Simulation summary

When AgCu8 (space group C2/m) is calculated with r2SCAN (remark: doubtful: the k-mesh, or the interpolation on it, may be too coarse), the density of states within about 0.2 eV of the Fermi level is 0.298 states/eV per atom. When Zr2PtNiSi4 (space group Pm) (biaxially strained by +1.5% in the (100) plane) is calculated with r2SCAN, the density of states within about 0.2 eV of the Fermi level is 0.493 states/eV per atom, the energy relative to the unstrained cell is 4.545 meV/atom and the mean in-plane stress, positive in tension is 3.124 GPa. When Lu4CS3 (space group Cmmm) is calculated with v2-sregTM, the density of states within about 0.2 eV of the Fermi level is 0.257 states/eV per atom. When MAX-phase Ti2GaN (uniaxially strained by +0.8% along [1-100]) is calculated with MS1, the density of states within about 0.2 eV of the Fermi level is 0.395 states/eV per atom. We ran PBEsol on Co4Pt3Mn2 (space group C2/m) and found that its density of states within about 0.2 eV of the Fermi level is 1.349 states/eV per atom, its spin polarisation near the Fermi level is -14.02 % and its largest spin moment on one atom is 3.002 μB. We ran PBEsol on a sheet of TiSnTeS3 (fixed ZrSnTeS3 cell) and found that its density of states within about 0.2 eV of the Fermi level is 0.212 states/eV per atom. We ran r2SCAN on YNiAl4Sn2 (space group R-3m) and found that its density of states within about 0.2 eV of the Fermi level is 0.202 states/eV per atom. When YPt2Al (space group P63/mmc) is calculated with PBEsol, the density of states within about 0.2 eV of the Fermi level is 0.522 states/eV per atom, the shear modulus (Hill average) is 53.05 GPa, the Young's modulus (Hill average) is 141.6 GPa, the elastic constant C11 is 220.0 GPa, the elastic constant C12 is 133.2 GPa and the elastic constant C13 is 96.79 GPa. When CdSc2CSn (space group P4/mmm) is calculated with BEEF-vdW, the density of states within about 0.2 eV of the Fermi level is 0.288 states/eV per atom, the shear modulus (Hill average) is 57.67 GPa, the Young's modulus (Hill average) is 141.6 GPa, the elastic constant C11 is 185.8 GPa, the elastic constant C12 is 41.54 GPa and the elastic constant C13 is 45.37 GPa. When MgHfPtZn (space group P42/mmc) is calculated with LDA (VWN), the density of states within about 0.2 eV of the Fermi level is 0.470 states/eV per atom. We ran HSE12 on Ce2Ir3PdSi4 (space group P-4m2) (under an applied pressure of 2.5 GPa) and found that its density of states within about 0.2 eV of the Fermi level is 0.384 states/eV per atom, its spin polarisation near the Fermi level is 6.39 % and its largest spin moment on one atom is 0.958 μB. When Y2ZrN3 (space group P-3m1) is calculated with mBEEF, the density of states within about 0.2 eV of the Fermi level is 0.180 states/eV per atom. We ran PBEsol on Au4BSi (space group C2/m) (on the lattice of Pt4BSi) and found that its density of states within about 0.2 eV of the Fermi level is 0.344 states/eV per atom. We ran r2SCAN on CrV2NbN4 (space group I-4m2) and found that its density of states within about 0.2 eV of the Fermi level is 0.641 states/eV per atom, its spin polarisation near the Fermi level is 63.94 % and its largest spin moment on one atom is 2.878 μB. When Nb4W (space group I4/m) is calculated with PBEsol, the density of states within about 0.2 eV of the Fermi level is 1.137 states/eV per atom. When Zr2HfPdSi4 (space group Pm) (+2.4% uniaxial strain along [100]) is calculated with r2SCAN, the density of states within about 0.2 eV of the Fermi level is 0.415 states/eV per atom, the energy relative to the unstrained cell is 2.060 meV/atom and the uniaxial stress, positive in tension is 1.162 GPa. We ran rMS-RPBEl on Sr4Rh3P (space group Pmm2) and found that its density of states within about 0.2 eV of the Fermi level is 0.686 states/eV per atom. We ran AM05 on Mg2Cu (space group P-3m1) and found that its density of states within about 0.2 eV of the Fermi level is 0.351 states/eV per atom. We ran AM05 on Zr3NO (space group R-3) and found that its density of states within about 0.2 eV of the Fermi level is 0.495 states/eV per atom. We ran r2SCAN on YPdTl (space group P-62m) and found that its density of states within about 0.2 eV of the Fermi level is 0.663 states/eV per atom. When CoNi2Ga (space group P4/mmm) (biaxially strained by -1% in the (001) plane) is calculated with PBEsol, the density of states within about 0.2 eV of the Fermi level is 1.058 states/eV per atom, the mean Fermi velocity is 2.132 10⁵ m/s, the spin polarisation near the Fermi level is -63.55 %, the largest spin moment on one atom is 1.177 μB, the energy relative to the unstrained cell is 1.509 meV/atom and the mean in-plane stress, positive in tension is -2.355 GPa. When Sc6RuS2 (space group P-62m) is calculated with SCAN, the density of states within about 0.2 eV of the Fermi level is 0.871 states/eV per atom. When Ta2Se3 (space group P21/m) is calculated with AM05, the density of states within about 0.2 eV of the Fermi level is 0.434 states/eV per atom. When HfRu3C (space group Pm-3m) (biaxially strained by -0.8% in the (110) plane) is calculated with LAK, the density of states within about 0.2 eV of the Fermi level is 0.256 states/eV per atom.